Ca2FeP2 (space group Ibam); GGA-PBE; volume 21.3 Å3/atom
NaLaSe2 (space group No. 166); r²SCAN; magnetic moment 0.00 μ_B/atom
Tl2TiCl6 (space group Fm-3m); r²SCAN; r2SCAN high-frequency relative permittivity 4.32
AgMnCl3 (space group No. 148); r²SCAN+U; magnetic moment 0.00 μ_B/atom
YbBi2Te4 (space group No. 166); r²SCAN+rVV10; mass per unit volume 7.67 g/cc; atomization energy per atom 3.18 eV per atom; DOS at the Fermi level 0.17 per eV per atom
Pb2MgTeO6 (space group No. 12); r²SCAN; magnetic moment 0.00 μ_B/atom
CoFe5O8 (space group No. 17); r²SCAN+U; computed Eg 0.85 eV
Fe2Ga5 (space group P4/mbm); r²SCAN; heat of formation -0.04 eV per atom
Cs3Mo2Cl9 (space group No. 194); r²SCAN+U+rVV10; maximum on-site magnetic moment 2.04 μB; magnetic polarization J 0.00 T; energy by which FM order is favored over the best competing order -50 meV per magnetic atom
Ba2CuO3Br (space group No. 12); r²SCAN+rVV10; maximum on-site magnetic moment 0.18 μB; magnetic polarization J 0.04 T; Fermi-level spin polarization magnitude 74 %; energy by which FM order is favored over the best competing order 23 meV per magnetic atom
CuCr2Te3Br (space group No. 46); r²SCAN+rVV10; heat of formation -0.46 eV per atom
Re2NiOs (space group No. 63); r²SCAN; mass per unit volume 19.24 g/cc; energy relative to competing phases 16 meV/atom; atomization energy per atom 7.05 eV per atom; DOS at the Fermi level 0.54 per eV per atom